Computed values

With r²SCAN with HSE06 band edges, we obtain for Sr vacancy in SrAl2S4 in Fddd (site 8b at 0.12 0.12 0.62) (remark: further charges may be stable) an emission linewidth at 300 K for electron capture by the -1 charge state of 0.45 eV.
With HSE06, we obtain for interstitial Ag in AgTaO3 in R-3c (remark: further charges may be stable) a triple donor level (3+/2+) above Ev of 1.19 eV, a triple donor level (3+/2+) below Ec of 2.19 eV, a double donor level (2+/+) above Ev of 1.40 eV and a double donor level (2+/+) below Ec of 1.98 eV.
With r²SCAN, we obtain for alpha-Co3Sn2(001) surface (outermost layer Sn, subsurface 3 Co) a work function Φ of 4.40 eV.
Calculations on a substitutional Y impurity at the La site adjacent to a substitutional N impurity at the O site in hexagonal La2O3 with HSE06 yield a metastable donor level (+/0) above Ev of 2.06 eV and a metastable donor level (+/0) below Ec of 3.25 eV.
Calculations on an O-site vacancy in monoclinic Na2CaP2S6·8H2O in C2/c (site 8f at 0.18 0.17 0.82) with DD-RSH-CAM yield a transition level (2+/0) above Ev of 1.90 eV and a transition level (2+/0) below Ec of 4.11 eV.
With r²SCAN+rVV10 with HSE06 band edges, we obtain for Te on Zn's site in Zn4Te3Se in P-43m (in the growth that favours it most) a defect formation energy at the valence band maximum (q = +2) of 1.20 eV, a defect formation energy at the valence band maximum (q = +1) of 1.48 eV, a defect formation energy at the valence band maximum (q = 0) of 1.95 eV, a defect formation energy at the valence band maximum (q = -1) of 3.27 eV and a defect formation energy at the valence band maximum (q = -2) of 4.75 eV.
With r²SCAN+rVV10, we obtain for orthorhombic AsS in Pbcn an energy cost of exfoliation per unit area (ΔE_exf) of 26.4 meV Å⁻², an E_exf per atom of 114 meV atom⁻¹, an ionisation energy of the monolayer of 5.22 eV, a monolayer electron affinity of 3.56 eV and a monolayer thickness t (top to bottom atomic plane) of 3.24 Å.
With r²SCAN with HSE06 band edges, we obtain for Na in an interstitial position in Ge-I a donor level (+/0) above Ev of 0.76 eV and a donor level (+/0) below Ec of 0.00 eV.
Calculations on a random alloy of RuAl0.5Si0.5 in Pm-3m with r²SCAN yield a mixing energy of -80.2 meV atom⁻¹, a mixing enthalpy interaction parameter of -0.642 eV per shared site, a density of 8.41 g/cm³ and a departure of the cell volume from Vegard's law (positive if larger) of -0.8 %.
Calculations on orthorhombic Bi2OS2 in Ibam with r²SCAN+rVV10 yield an energy cost of exfoliation per unit area (ΔE_exf) of 33.8 meV Å⁻², an E_exf per atom of 132 meV atom⁻¹, an ionisation energy of the monolayer of 5.17 eV and a monolayer electron affinity of 3.36 eV.
With HSE06, we obtain for a substitutional Y impurity at the Ca site adjacent to a substitutional Y impurity at the Ca site in fluorite CaF2 (remark: the host may rearrange around Y_Ca–Y_Ca(-2); the host may rearrange around Y_Ca(-1)) a complex binding energy ((Y_{Ca}–Y_{Ca})²⁻ formed from Y_{Ca}⁻ + Y_{Ca}⁻, energy released on pairing) of 0.45 eV.
With HSE06, we obtain for a Cu-site vacancy adjacent to a substitutional Mg impurity at the Cu site in cubic Cu2O in Pn-3m a magnetic moment (q = 0) of 0 Bohr magnetons.
Calculations on the (103) surface of ScGa2 in Imma (ending in Sc over 2 Ga) with r²SCAN yield an azimuthally averaged tensile surface stress of 1.5 N/m.
Calculations on tetragonal ordered ZnTe0.5Se0.5(100) surface in P-4m2 (outermost layer ZnTe, subsurface ZnSe, from the bulk band edges) with HSE06 yield a valence band maximum below the vacuum level of 5.85 eV.
Calculations on a neutral Ba-site vacancy in tetragonal BaHfN2 in P4/nmm (Ba-rich) with r²SCAN yield an unrelaxed defect formation energy of 6.37 eV.
With HSE06, we obtain for Ag hopping between interstitial positions in zinc blende ZnSe (singly positive) (remark: this method missed its lab check) a ΔEm for three-dimensional migration of 0.34 eV.
With HSE06, we obtain for tetragonal CsRb2SiF7(110) surface in P4/mbm (outermost layer half a plane of Cs2F2, subsurface Rb, from the bulk band edges) an electron affinity χ of -0.95 eV.
With HSE06, we obtain for a Th antisite on the Na site in monoclinic K3NaTh2O6 in C2/c (remark: further charges may be stable) a triple donor level (3+/2+) above Ev of 4.26 eV, a triple donor level (3+/2+) below Ec of 1.01 eV, a transition level (2+/0) above Ev of 4.82 eV and a transition level (2+/0) below Ec of 0.44 eV.
Calculations on an O-site vacancy in rhombohedral SrC2O2N2 in R3c (site 18b at 0.17 0.42 0.54) with r²SCAN with HSE06 band edges (remark: further charges may be stable) yield a number of unpaired electrons in the +2 charge state of 0.00, a number of unpaired electrons in the +1 charge state of 1, a number of unpaired electrons in the 0 charge state of 0.00, a number of unpaired electrons in the -1 charge state of 1 and a number of unpaired electrons in the -2 charge state of 0.00.
With r²SCAN with HSE06 band edges, we obtain for Li on Ca's site in Ca3WO6 in P21/c (site 2a at 0 0 0) (remark: further charges may be stable) an emission linewidth at 300 K for electron capture by the 0 charge state of 0.72 eV.
With r²SCAN+rVV10 with HSE06 band edges, we obtain for a substitutional F impurity at the Se site in β-GaSe a ZPL (e⁻ capture at q = 0) of 1.05 eV, a lattice reorganization energy λ (e⁻ capture, initial q = 0) of 0.82 eV, an average phonon energy for electron capture in charge state 0 of 13 meV, a lower bound on the electron–phonon coupling strength (Huang–Rhys S) for electron capture at defect charge 0 of 61.9 and a classical energy barrier to non-radiative electron capture by the defect in charge state 0 of 0.02 eV.
With r²SCAN, we obtain for hexagonal Zr2Fe3Si(10-12) surface in P6_3/mmc (outermost layer Zr, subsurface 2 Fe, Zr and Fe) an atom-projected moment m of the Zr atoms closest to the surface of 0.53 Bohr magnetons and an atom-projected moment m of the Fe atoms closest to the surface of 2.70 Bohr magnetons.
Calculations on L21 Ni2MnSb with r²SCAN yield a minimum nickel–manganese bond distance d_min of 2.61 Å and a minimum nickel–antimony bond distance d_min of 2.61 Å.
With r²SCAN+rVV10 with HSE06 band edges, we obtain for a substitutional Al impurity at the Ti site in ilmenite-type TiSnO3 in R-3 an acceptor level (0/-) above Ev of 0.01 eV and an acceptor level (0/-) below Ec of 1.88 eV.
With r²SCAN with HSE06 band edges, we obtain for a substitutional N impurity at the O site in orthorhombic CaZrO3 (site 8d at 0.2 0.56 0.7) a triple donor level (3+/2+) above Ev of 1.56 eV, a triple donor level (3+/2+) below Ec of 4.08 eV, an acceptor level (0/-) above Ev of 2.20 eV and an acceptor level (0/-) below Ec of 3.44 eV.
Calculations on a self-trapped hole in monoclinic BaMoO3(SeO3) in P2_1/c with r²SCAN yield a self-trapping energy of 0.75 eV, a height of the level above the top of the valence band of 2.06 eV and a strain energy of the distorted lattice of 1.31 eV.
Calculations on rhombohedral Hf2PtAl3(0001) surface in R-3m (outermost layer Hf, subsurface Pt) with r²SCAN yield a work function Φ of 3.83 eV.
With HSE06, we obtain for an O-site vacancy in hexagonal SrNb4O11 in P6_322 (site 12i at 0.06 0.44 0.65) (remark: further charges may be stable) a double donor level (2+/+) above Ev of 3.89 eV and a double donor level (2+/+) below Ec of 0.31 eV.
With RPA+ on HSE06's orbitals, we obtain for V_{Al}-mediated Sc_{Al} diffusion in wurtzite AlN (triply negative) (remark: this method missed its lab check) a hopping barrier within the (0 0 1) plane of 2.46 eV.
With r²SCAN, we obtain for double perovskite La2NiRuO6(111) surface (outermost layer 4 O, subsurface O) an atom-projected moment m of the Ni atoms closest to the surface of 1.51 Bohr magnetons and an atom-projected moment m of the Ru atoms closest to the surface of 0.97 Bohr magnetons.
With r²SCAN, we obtain for orthorhombic Ca2RhCuGa(110) surface in Imm2 (outermost layer half a plane of Ga, subsurface Ca) a surface energy per unit area of 1.07 J/m^2.
Calculations on trigonal FeAl2F9(01-11) surface in P-3m1 (outermost layer half a plane of F, subsurface FeAl2F6) with r²SCAN+U yield a height of occupied surface states above the valence-band maximum (VBM) of 1.96 eV and an azimuthally averaged tensile surface stress of 0.9 N/m.